First-principles data

formula, case, functional, remark, result
amorphous HfO2 surface with an OH density of 6.7 nm⁻², "reaction O-[C4H12NSi]* + Hf(NMe2)4 → O-Hf(NMe2)3* + [C4H12NSi]NMe2 (Hf(NMe2)4 = tetrakis(dimethylamido)hafnium) at a full inhibitor layer of bis(dimethylamino)dimethylsilane (bound by SiMe2(NMe2)2 + H* → SiC4H12N* + C2H7N; 1.7 per nm²), 1.19 nm² periodic slab, gas held at 10 Pa", transition-state theory on ωB97M-V//r²SCAN+rVV10, not checked against measurements; a higher saddle may lie on the way; an unconfirmed saddle; one patch of a glass that a learned potential made; other bonds change too; with estimated vibrations, "log10(net TOF / s⁻¹) at 150 °C, without competing reactions -15.0; log10(net TOF / s⁻¹) at 250 °C, without competing reactions -13.5; log10(net TOF / s⁻¹) at 350 °C, without competing reactions -12.4"
clean (100)-oriented TiN surface, "RuO4 adsorbed on a full inhibitor layer of hexafluoroacetylacetone (enol) (bound by Hhfac → C5HO2F6* + ½ H2; 2.8 per nm²), less one molecule per cell,, 1.78 nm² periodic slab, gas held at 10 Pa", transition-state theory on r²SCAN+rVV10, not checked against measurements; its electronic state is in doubt; with estimated vibrations, "log10(equilibrium coverage) of the molecularly adsorbed species at 250 °C, as a fraction of sites and with reactions neglected 0.0"
"methylated amorphous SiO2 as a model for SiOCH, with 2.8 Si–CH3 nm⁻² and 1.4 OH nm⁻²", "reaction O-[C3H9Si]* + AlH3(NMe3) → O-AlH2(NMe3)* + [C3H9Si]H (AlH3(NMe3) = trihydrido(trimethylamine)aluminium) at a full inhibitor layer of (dimethylamino)trimethylsilane (bound by SiMe3(NMe2) + H* → SiC3H9* + C2H7N; 0.7 per nm²), 1.45 nm² periodic slab, gas held at 10 Pa", transition-state theory on ωB97M-V//r²SCAN+rVV10, not checked against measurements; an unconfirmed saddle; one patch of a glass that a learned potential made; the slab may have a lower form; with estimated vibrations, "log10(net TOF / s⁻¹) at 150 °C, without competing reactions -6.0; log10(net TOF / s⁻¹) at 250 °C, without competing reactions -5.3; log10(net TOF / s⁻¹) at 350 °C, without competing reactions -4.7"
bare ruthenium(0001), "reaction C4H11O3Si* + H2 → Si(nBu)(OH)3 + H* at a full inhibitor layer of butyltrihydroxysilane (bound by Si(nBu)(OH)3 → SiC4H11O3* + ½ H2; 5.1 per nm²), 1.57 nm² periodic slab, gas held at 10 Pa", transition-state theory on rev-vdW-DF2//r²SCAN+rVV10, r2SCAN+rVV10 missed its lab check on layers' densities and losses, "Arrhenius parameter Ea for the rate constant from the adsorbed state at 250 °C 0.61 eV; log10 of the surface reaction rate constant relative to the adsorbed state, k in s⁻¹, T = 250 °C 7.0; log10 of the reaction probability at 250 °C -8.2"